Compound  Symmetry  Case  Theory  Result
orthorhombic TaCl3Br  Immm, #71  neutral Cl vacancy defect (VCl) (1-fold site), 30-atom simulation cell  r2SCAN+D3(BJ)-ATM  net magnetic moment of the simulation cell (spin only) 1 μ_B; largest on-site spin moment 0.320 μ_B
cubic Cd2Si  Fm-3m, #225  -  MS-PBEl  reflectance R at λ = 589 nm 56.94 %; k at 589 nm 3.458; k at 193 nm 1.961